DFT results

With r2SCAN+rVV10, we obtain for Cl6Li2Se (R-3, No. 148) a ⟨q_Bader⟩(Li) of 0.91 e, a ⟨q_Bader⟩(Se) of 1.28 e and a ⟨q_Bader⟩(Cl) of -0.52 e.
With r²SCAN, we obtain for osmium digermanide (OsGe2) (C2/m, No. 12) a V/N of 15.7 Å^3/atom.
Calculations on MgRu2W (Fm-3m, No. 225) with r²SCAN yield a stiffness matrix element C11 of 431 GPa, a stiffness matrix element C12 of 153 GPa and a stiffness matrix element C44 of 120 GPa.
With r2SCAN+rVV10, we obtain for Hf2Te3 (P21/m, No. 11) a 5d-projected electron count per Hf site in the occupied bands of 3.1, an E_F-referenced center of mass of the occupied Hf 5d partial DOS of -3.01 eV, a 5s-projected electron count per Te site in the occupied bands of 1.7, an E_F-referenced center of mass of the occupied Te 5s partial DOS of -12.06 eV, a 5p-projected electron count per Te site in the occupied bands of 4.4 and an E_F-referenced center of mass of the occupied Te 5p partial DOS of -3.71 eV.
With r2SCAN shifted to the HSE06 gap, we obtain for weberite calcium pyroantimonate a refractive index at 589 nm for light polarized along a of 1.89, a refractive index n_b at 589 nm of 1.87 and an index of refraction for c-polarized light (589 nm) of 1.89.
With r²SCAN, we obtain for Ce2Os3U (R-3m, No. 166) a ρλ along the worst axis of 21.7 ×10⁻¹⁶ Ω m².
Calculations on H5OsSc (Cmcm, No. 63) with r²SCAN yield a cohesive energy including spin-orbit coupling of 3.72 eV/atom.
With r2SCAN+SOC, we obtain for Bi2Ge3S6 (C2/m, No. 12) a hole-band spin splitting of 0.00 meV, a valence-band spin-splitting coefficient α of 0.00 eV Å, an energy separation of the spin-split conduction bands of 0.00 meV and a conduction band spin splitting parameter α_c of 0.00 eV Å.
With r²SCAN, we obtain for Ca2Ge3InZn4 (P-4m2, No. 115) an average interband ε₂ between 800 and 2500 nm of 16.
Calculations on K2MgNpO6 (Fm-3m, No. 225) with r²SCAN yield an E_f of -2.38 eV/atom.
Calculations on Ag2Cl8PuSr (P-1, No. 2) with r2SCAN+rVV10 shifted to the HSE06 gap yield a calculated absorption onset relative to the band gap of 0.01 eV, a direct-transition absorption onset at α = 10 × 10⁴ cm⁻¹ of 1.38 eV, an optical absorption coefficient for vertical transitions at a wavelength of 589 nm of 10 per μm and a photovoltaic efficiency limit of a 0.5 μm film from direct optical transitions of 32.5 %.
Calculations on AlPtTi (P-62c, No. 190) with r²SCAN yield a shortest Pt–Al distance of 2.53 Å and a shortest Ti–Pt distance of 2.70 Å.
With r²SCAN, we obtain for In2Li2Mg2NiRh (P-4m2, No. 115) an ε_2^inter(0.5 eV) of 66, an ε_2^inter(0.75 eV) of 27, an ε_2^inter(1 eV) of 13, an ε_2^inter(1.25 eV) of 8.1, an ε_2^inter(1.5 eV) of 9.2 and an ε_2^inter(2 eV) of 8.9.
Calculations on B2FeMnO6 (P-1, No. 2) with r2SCAN+U yield a 3d-projected electron count per Mn site in the occupied bands of 4.9, an occupied Mn 3d band centre relative to the VBM of -3.90 eV, a 3d-projected electron count per Fe site in the occupied bands of 5.6, an occupied Fe 3d band centre relative to the VBM of -6.52 eV, a 2p-projected electron count per B site in the occupied bands of 1.0 and an occupied B 2p band centre relative to the VBM of -5.65 eV.
Calculations on AsBiKRbZn2 (P3m1, No. 156) with r2SCAN+rVV10 yield a K NQCC (absolute value) of 1.05 MHz, a highest-frequency K NQR line of 0.527 MHz, an electric field gradient (EFG) V_zz at bismuth nuclei of -11.5 ×10²¹ V/m², a (V_xx − V_yy)/V_zz at the Bi site of 0.00, a Bi NQCC (absolute value) of 118 MHz and a highest-frequency Bi NQR line of 19.6 MHz.
With r²SCAN, we obtain for CaAlGe (P63/mmc) an ε_2^inter(3 eV) of 17 and an ε_2^inter(5 eV) of 6.6.
Calculations on the 99Ru nuclear gamma resonance (NGR) spectrum of Cl6HgRuTl (C2, No. 5) with r2SCAN+rVV10 yield a Ru Mössbauer isomer shift with respect to ruthenium metal of -0.61 mm/s, a quadrupole coupling eQV_zz at the Ru site of 1.18 mm/s, an electric field gradient (EFG) V_zz at ruthenium nuclei of 15.3 ×10²¹ V/m² and a (V_xx − V_yy)/V_zz at the Ru site of 0.56.
Calculations on CdMnO6Te (P-31c, No. 163) with r2SCAN+U yield an E_f of -1.53 eV/atom.
Calculations on Cu2Ni4P6Sr3 (Immm, No. 71) with r²SCAN yield a K_0 of 85 GPa.
Calculations on Ba3Ag5 (Cmcm) with r²SCAN yield a Drude plasma energy ħΩ_p of 2.63 eV, a root-mean-square Fermi velocity of 4.45 ×10⁵ m/s, a resistivity–mean free path product (ρλ) of 34.1 ×10⁻¹⁶ Ω m², a lowest plasma frequency ω_p of 2.44 eV, a highest plasma frequency ω_p in any direction of 2.94 eV and a resistivity scaling figure of merit ρλ for the best axis of 28.5 ×10⁻¹⁶ Ω m².
With r2SCAN+rVV10, we obtain for Y6Sb2AsSe3 (C2/m) a ρλ along the worst axis of 28.1 ×10⁻¹⁶ Ω m².
Calculations on GaSc5Si2 (I4/mcm, No. 140) with r²SCAN yield a 3d-projected electron count per Sc site in the occupied bands of 1.8, an E_F-referenced center of mass of the occupied Sc 3d partial DOS of -1.62 eV, a 4s-projected electron count per Ga site in the occupied bands of 1.3, an E_F-referenced center of mass of the occupied Ga 4s partial DOS of -6.43 eV, a 4p-projected electron count per Ga site in the occupied bands of 3.0 and an E_F-referenced center of mass of the occupied Ga 4p partial DOS of -1.74 eV.
With r²SCAN, we obtain for La3Mg2Pd4 (C2/m, No. 12) an electric field gradient (EFG) V_zz at magnesium nuclei of -0.75 ×10²¹ V/m², a (V_xx − V_yy)/V_zz at the Mg site of 0.55, a Mg NQCC (absolute value) of 3.60 MHz and a highest-frequency Mg NQR line of 1.03 MHz.
With r2SCAN+U, we obtain for FeNiO9P2Zn (Pnma, No. 62) a 3p-projected electron count per P site in the occupied bands of 1.0, an occupied P 3p band centre relative to the VBM of -5.65 eV, a 2p-projected electron count per O site in the occupied bands of 5.1 and an occupied O 2p band centre relative to the VBM of -3.43 eV.